First-principles data

formula	symmetry	system	theory	remark	result
ordered zinc-blende SiGe	-	interstitial fluorine (F_i) diffusion, q=+1	DFT-HSE06	At the lowest form or the saddle a carrier is only weakly bound, and spreads over much of the supercell; not checked against measurements	barrier to long-range migration in 3D 1.33 eV
Ti6Bi2As	P-62m	(10-10) surface, ending in Ti over Bi	DFT-r2SCAN	-	surface energy per unit area 1.20 J/m^2
SnAg2Te2Se	No. 36	(100) surface plane, outermost layer Te, subsurface Ag, from the bulk band edges	r2SCAN+rVV10	-	EA 4.88 eV
Ba3Mg7In4	C2/m	(001) surface, ending in half a plane of Mg over Mg and Mg	DFT-r2SCAN	-	tensile surface stress τ averaged over in-plane directions 0.5 N/m
AgNiS2O8	No. 2	(10-2) surface plane, outermost layer O, subsurface O, from the bulk band edges	DFT-r2SCAN	-	E_vac − E_VBM 7.64 eV
MgBi4O8	No. 2	(10-1) surface plane, outermost layer Bi, subsurface O	DFT-r2SCAN	-	tensile surface stress τ averaged over in-plane directions 0.3 N/m
Ga2Ho	No. 191	(10-11) surface plane, outermost layer Ga, subsurface Ho	DFT-r2SCAN	-	surface energy per unit area 1.14 J/m^2
Sr2TiO9P2	No. 9	titanium self-interstitial	r2SCAN with HSE06 band edges	further charges may be stable	(+4/+3) thermodynamic transition level above the valence band edge 2.51 eV; (+4/+3) thermodynamic transition level below the conduction band edge 2.02 eV; (+3/+2) thermodynamic transition level above the valence band edge 3.09 eV; (+3/+2) thermodynamic transition level below the conduction band edge 1.44 eV; (+2/+1) thermodynamic transition level above the valence band edge 3.79 eV; (+2/+1) thermodynamic transition level below the conduction band edge 0.75 eV
PtSiSb	Pbca	As on Sb's site, in the growth that favours it most	r2SCAN with HSE06 band edges	-	formation energy E_f of the defect with charge 0 for a Fermi level at the top of the valence band 0.22 eV
NbCoO4	No. 12	oxygen self-interstitial, at the chemical potentials of the host's decomposition phases	r2SCAN with HSE06 band edges	further charges may be stable	formation energy E_f of the defect with charge 0 for a Fermi level at the top of the valence band 2.19 eV; formation energy E_f of the defect with charge -2 for a Fermi level at the top of the valence band 6.78 eV
SnCuLa3Se7	No. 173	selenium-site nitrogen, 2b site (1/3, 2/3, 0.19)	r2SCAN+rVV10 with HSE06 band edges	further charges may be stable	(0/-1) thermodynamic transition level above the valence band edge 0.58 eV; (0/-1) thermodynamic transition level below the conduction band edge 1.60 eV
TaAlO4	No. 12	tantalum self-interstitial	DFT-HSE06	-	(+5/+4) thermodynamic transition level above the valence band edge 2.30 eV; (+5/+4) thermodynamic transition level below the conduction band edge 3.44 eV; (+4/+3) thermodynamic transition level above the valence band edge 2.93 eV; (+4/+3) thermodynamic transition level below the conduction band edge 2.82 eV; (+3/+2) thermodynamic transition level above the valence band edge 3.83 eV; (+3/+2) thermodynamic transition level below the conduction band edge 1.91 eV
Sr2GeO4	No. 70	oxygen self-interstitial, under the most favorable growth conditions for the defect	r2SCAN with HSE06 band edges	-	formation energy E_f of the defect with charge +2 for a Fermi level at the top of the valence band 1.15 eV; formation energy E_f of the defect with charge +1 for a Fermi level at the top of the valence band 1.18 eV; formation energy E_f of the defect with charge 0 for a Fermi level at the top of the valence band 2.17 eV; formation energy E_f of the defect with charge -1 for a Fermi level at the top of the valence band 4.86 eV; formation energy E_f of the defect with charge -2 for a Fermi level at the top of the valence band 8.73 eV
AlLiK2P2	No. 72	lithium-on-aluminum antisite, under the most favorable growth conditions for the defect	r2SCAN with HSE06 band edges	further charges may be stable	formation energy E_f of the defect with charge -1 for a Fermi level at the top of the valence band 1.90 eV; formation energy E_f of the defect with charge -2 for a Fermi level at the top of the valence band 2.93 eV
half-Heusler IrHfSb	-	(331) surface plane, outermost layer Sb, subsurface Ir, from the bulk band edges	DFT-r2SCAN	-	EA 3.29 eV
La2OSeF2	R-3m	F vacancy, site 6c at 0 0 0.35, in the growth that favours it most	r2SCAN with HSE06 band edges	-	defect formation energy at mid-gap -0.41 eV